- 4H-silicon carbide (No. 186), point defect $\mathrm{Pt_{Si}}$, 4H polytype, hexagonal (h) Si site, charge +2, no free-carrier scattering, 1e20 defects/cm³: HSE06 (partly with r2SCAN force constants) + T-matrix and Boltzmann transport (remark: the same calculation in r2SCAN missed its lab check on dopants that give free carriers; the defect's scattering is probably a little low; from a small supercell, whose images affect the defect strongly) mean defect scattering rate of 2 THz phonons 6.2 ns⁻¹, mean defect scattering rate of 3 THz phonons 330 ns⁻¹, mean defect scattering rate of 4 THz phonons 300 ns⁻¹, mean defect scattering rate of 6 THz phonons 59 ns⁻¹, mean defect scattering rate of 8 THz phonons 63 ns⁻¹, mean defect scattering rate of 12 THz phonons 97 ns⁻¹
- bond scission of adsorbed BN(CH$_3$)$_2$ that gives N(CH$_3$)$_2$* and B* on molybdenum (110): r2SCAN+rVV10//rev-vdW-DF2 (remark: the same calculation in rev-vdW-DF2 missed its lab check) activation barrier relative to the adsorbed reactant 1.44 eV
- one F atom replacing one O atom in amorphous In-Ga-Zn oxide (In:Ga:Zn atomic ratio 2:3:1), mean over sites: HSE06 (relaxed in HSE06) (remark: a learned potential made the glass; not checked against measurements; some of its traps are shallow in r2SCAN, and may ionise in a larger cell) trap depth E$_c$ − E$_t$ (1+/1-) -0.59 eV
- amorphous ternary oxide containing indium and zinc in a mole ratio of 1 to 1, In atom (bonded to 5 O; to 6 O without the defect; 2.33 Å from the defect) at an O vacancy (charge +2; the missing O was bonded to 2 In and 1 Zn; nearest metals In at 2.1 Å, Zn at 2.2 Å, In at 2.3 Å, Zn at 2.9 Å and In at 2.9 Å): LAK on r2SCAN geometries (remark: such values missed their lab check, which had only other elements; a learned potential made the glass) ¹¹⁵In quadrupole coupling C_Q (eQV_zz/h) 216 MHz
- gas-phase reaction Al(OtBu)3 → Al(OtBu)2 + OtBu: PBE0-D3(BJ) interatomic distance from aluminum to the oxygen atom of the leaving ligand in the reactant 1.683 Å, total Wiberg-Mayer bond order to the dissociating ligand 0.80, k$_{rel}$ (relaxed force constant) of the bond undergoing dissociation 408 N/m, QTAIM charge of the leaving ligand in the reactant -0.84 e, electronic dissociation energy to unrelaxed fragments 481 kJ/mol
- non-crystalline InGaZnO$_4$ carrying 6.9 OH per nm² of surface, O atom (in AlClHO; bonded to H and Al, and to Zn of the surface) of the adsorbed product of the step O-AlCl2* + H2O → O-AlCl(OH)* + HCl (earlier: AlCl3 monomer binds at O-H and loses Cl as HCl), coverage 0.86 per nm²: PBEsol ΔSCF on r2SCAN+rVV10 geometries (remark: not checked against measurements; one small patch, and a learned potential made the glass; the surface is metastable, as it has a lower form; the product may have lower forms) oxygen 1s core-electron binding energy shift (ΔCEBE) from O bonded to 2 H in gaseous H$_2$O -3.28 eV
- step in which adsorbed Ti(NH)Cl$_2$ and adsorbed H react to give adsorbed Ti(NH)Cl and adsorbed HCl on N/Ti-terminated TiN(100): harmonic transition-state theory on optB88-vdW//rev-vdW-DF2 (remark: the same calculation in rev-vdW-DF2 missed its lab check on barriers; the path may rise further; a much lower path may exist; only an estimate, as no saddle converged; a reactant or product has no intact minimum) 200 °C forward rate constant per site at unit coverages, log10(k/s⁻¹) -17.0, 300 °C forward rate constant per site at unit coverages, log10(k/s⁻¹) -12.0, 400 °C forward rate constant per site at unit coverages, log10(k/s⁻¹) -8.4
- sodium thallide (NaTl) (No. 63), r2SCAN structure, axes c < b < a: r²SCAN ballistic conductance per unit area across the (001) plane 0.505 ×10¹⁵ S/m², ballistic conductance per unit area across the (100) plane 0.255 ×10¹⁵ S/m², ballistic conductance per unit area across the (010) plane 0.525 ×10¹⁵ S/m², ballistic conductance per unit area across the (110) plane 0.455 ×10¹⁵ S/m², ballistic conductance per unit area across the (101) plane 0.484 ×10¹⁵ S/m², ballistic conductance per unit area across the (011) plane 0.497 ×10¹⁵ S/m²
- hydrogen-terminated Ge(001)-2×1 surface, in-plane strain +1.5% (positive = tensile), reaction H* + H* → H2(g) (recombinative desorption) at the two atoms of one dimer (Ge-H and Ge-H), 2.64 nm² cell: transition-state theory on RPBE//r2SCAN+rVV10 (remark: r2SCAN+rVV10 missed its lab check on barriers) log10 of the rate coefficient for crossing the barrier, in s⁻¹, at 300 °C -1.8, log10 of the rate coefficient for crossing the barrier, in s⁻¹, at 400 °C 0.5, log10 of the rate coefficient for crossing the barrier, in s⁻¹, at 500 °C 2.2
- oxidation of the Si–Si bond in the silicon cluster model Si(OH)$_3$-SiH$_3$ by ClO⁻ in aqueous solution, 3 further explicit waters, etchant at 1 mol/L, one-step oxidation: PBE0-D3(BJ)/SMD//B3LYP-D4 (remark: this method missed its lab check) ΔG$_{RC}$ relative to isolated reactants (T = 25 °C) 4.9 kJ/mol, Gibbs energy of the transition state relative to the separated reactants (2 Si-O bonds form, Si-Si breaks and O-Cl breaks, 25 °C) 40.5 kJ/mol, ΔG(separated reactants → product complex) at 25 °C -501.2 kJ/mol
- bixbyite indium oxide (No. 206), point defect $\mathrm{Ga_{In}}$, S6-symmetric In site, charge +2, no free-carrier scattering, 1e20 defects/cm³: r2SCAN + T-matrix and Boltzmann transport (remark: this method missed its lab check on dopants that give free carriers; the defect's scattering is probably a little low; rough, as an atom is too loosely held to be harmonic) relative decrease in lattice thermal conductivity κ$_L$ at 300 K 32 %, 1/κ$_{defective}$ − 1/κ$_{pristine}$ at 300 K 35 m K/kW
- amorphous Si3N4 with 4.3 NH2 and 4.3 NH per nm², (cyclopentadienyl)tris(dimethylamido)hafnium adsorbed on a full inhibitor layer of butylamine (bound by BuNH2 → C4H11N*; 1.7 per nm²), 1.16 nm² cell, gas at 10 Pa: transition-state theory on optB88-vdW//r2SCAN+rVV10 (remark: not checked against measurements; one patch of a glass that a learned potential made; the slab has a lower form; with estimated vibrations) log10 of the equilibrium fractional coverage of the molecular (non-dissociated) precursor state at 250 °C, ignoring its reactions -3.2